DFT results

When NiAs-type NiBi(10-10) surface (14.2 Å film) is calculated with LDA, the E_vac − E_F is 4.44 eV.
We ran SevenNet-0+D3(BJ) (machine-learned potential) on a neutral S-on-Sn antisite in 2H-SnS2 (space group P-3m1) (under +1% of biaxial strain in the (0001) plane, 27-atom cell, Sn-rich) and found that its E_f is 3.49 eV.
We ran PBEsol on the (010) surface of Pt2Mo-type VNi2 (space group Immm) (7.0 Å film) and found that its average nearest-neighbor distance is 2.448 Å, its slab thickness between the outermost nuclei is 5.265 Å and its minimum interatomic distance is 2.424 Å.
We ran PBE+D3(BJ) on a 2D sheet of As2Se3 (space group P2_1/c) (2 layers) and found that its electron affinity (EA) is 3.98 eV.
We ran PBEsol on the (100) surface of Li2Mg (space group Cmcm) (9.8 Å film) and found that its E_vac − E_F is 3.54 eV.
We ran PBE on LiNO2 (space group Imm2) and found that its volume is 10.7 Å3/atom.
We ran HSE06@PBE on As4S2Se2BrCl3 (space group Pm) and found that its computed band gap is 1.91 eV.
We ran PBEsol on Sn on the P site (site 2 of 2) in ordered AlP0.75As0.25 (space group Amm2) (1 in 18) (remark: doubtful: the moment doesn't fit the electron count, so bands are partly filled on this k-mesh) and found that its computed widest DOS gap near the Fermi level E_F is 0.584 eV and its computed electronic gap between occupied and empty levels is 0.000 eV.
We ran SevenNet-0+D3(BJ) (machine-learned potential) on a neutral O vacancy in cristobalite-like BPO4 (30-atom cell, from the pure elements) and found that its E_f is 4.95 eV.
We ran PBEsol on a (100)-oriented surface of copper selenide (CuSe2) (space group Pnnm) (9.9 Å film) and found that its E_vac − E_F is 4.99 eV.
We ran PBEsol on Li2Zn2AsP (space group P-4m2) and found that its volume is 16.2 Å3/atom.
When a 2D sheet of Al4PN3 is calculated with PBEsol (remark: doubtful), the E_f is -0.50 eV per atom.
When ordered Ga0.5Al0.5As0.5Sb0.5(11-20) surface (space group R3m) (4.2 Å film) is calculated with LDA, the valence band maximum below the vacuum level is 5.29 eV.
When orthorhombic LaTiO3(001) surface (space group Pnma) (11.0 Å film) is calculated with SevenNet-l3i5 (machine-learned potential), the γ_surf is 0.88 J/m^2.
We ran PBEsol on Ba3SrTaNbO9 (space group P3m1) and found that its E_f is -3.04 eV per atom.
We ran PW91 on wurtzite CdS(11-20) surface (10.3 Å film) (remark: doubtful: it includes the strain energy of another functional's geometry) and found that its γ_surf is 0.33 J/m^2.
Experiment gives CuInSe2 (chalcopyrite, I-42d) an electron affinity of 4.58 eV (300 K). When chalcopyrite CuInSe2(110) surface (space group I-42d) (4.1 Å film) is calculated with PBEsol, the electron affinity (EA) is 4.03 eV.
We ran PBE on CuAu-type In0.5Ga0.5As and found that its a-axis lattice constant is 4.213 Å and its length of lattice vector c is 6.001 Å.
When a neutral native Cl interstitial in Zn2NCl (space group P3m1) (under +2% of biaxial strain in the (0001) plane (on the ordered crystal's own axes), 36-atom cell) is calculated with PBE+D3(BJ), the computed electronic gap between occupied and empty levels is 0.161 eV.
When tungsten molybdenum nitride (WMoN) (space group P2/m) is calculated with PBE, the E_f is -0.17 eV per atom.
When a film, in (001) orientation, of zinc tungsten oxide (ZnWO4) (about 7 Å thick, with Se for the outermost O) is calculated with HSE06, the computed band gap is 0.70 eV.
We ran PBE+D3 on Cl on the Br site in Cu2SeBr (space group R3m) (14.3% Cl) and found that its DOS within ~0.4 eV of E_F is 0.560 states/eV per atom.
When O on the N site in Ta3CN2 (space group R32) (1 in 8) is calculated with optB88-vdW (remark: doubtful), the DOS within ~0.4 eV of E_F is 0.360 states/eV per atom.
When a neutral S vacancy (site 2 of 2) in ordered MoSSe0.5Te0.5 (space group P3m1) (24-atom cell) is calculated with HSE06 (remark: doubtful: the moment doesn't fit the electron count, so bands are partly filled on this k-mesh), the computed electronic gap between occupied and empty levels is 0.000 eV, the cell spin magnetic moment is 0.501 Bohr magnetons and the maximum local spin moment is 0.155 Bohr magnetons.
We ran PBE on a (110)-oriented surface of thortveitite (Sc2Si2O7) (15.4 Å film) and found that its average nearest-neighbor distance is 1.720 Å, its slab thickness between the outermost nuclei is 14.44 Å and its minimum interatomic distance is 1.622 Å.
We ran r2SCAN+D3(BJ) on the (110) surface of HfCd (space group P4/nmm) (6.4 Å film) (remark: doubtful) and found that its DOS within ~0.2 eV of E_F is 1.079 states/eV per atom.
When HfO2 (phase not stated) is measured, the electron affinity is 2.7 eV. When antipolar orthorhombic HfO2(001) surface (15.1 Å film) is calculated with PBE, the electron affinity (EA) is 3.81 eV.
When H4MnO2BrCl (space group Cm) is calculated with optB86b-vdW (remark: not the ground state), the maximum local spin moment is 4.447 Bohr magnetons.
When ordered FeGe0.5Si0.5 (space group P-6m2) is calculated with WC (remark: doubtful: it includes the strain energy of another functional's geometry), the E_f is -0.30 eV per atom.
We ran MS2 on molybdenum aluminum chromium nitride (Mo4AlCrN6) (space group R3) and found that its DOS within ~0.4 eV of E_F is 0.394 states/eV per atom.
When a (010)-oriented surface of zirconium niobium molybdenum carbide (Zr2NbMoC4) (space group C2/m) (4.8 Å film) is calculated with PBE, the DOS within ~0.2 eV of E_F is 0.506 states/eV per atom.
We ran PBEsol on the (11-20) surface of ZrRuN2 (space group R-3m) (4.9 Å film) and found that its average nearest-neighbor distance is 2.117 Å, its slab thickness between the outermost nuclei is 3.193 Å and its minimum interatomic distance is 2.084 Å.